In₂ZnPt₉ (P4/mmm), neutral Pt antisite on the In site, simulation box of 24 atoms by DFT (PBEsol) → mean density of states in a window of roughly ±0.4 eV centred on E_F 0.878 states/eV per atom
Al₂Ru₃Mo (P4/mmm), substitutional Ni on the Al site, 1 out of 8 by DFT (r2SCAN) → mean density of states in a window of roughly ±0.4 eV centred on E_F 0.688 states/eV per atom
Zn₂Ag₅Mg₅ (C2/m) by r2SCAN+rVV10 → mean density of states in a window of roughly ±0.4 eV centred on E_F 0.277 states/eV per atom
AlCo₂Si₂ (P3̄m1), substitutional Li on the Al site, 11.1% Li substitution by DFT (LDA) → mean density of states in a window of roughly ±0.4 eV centred on E_F 0.403 states/eV per atom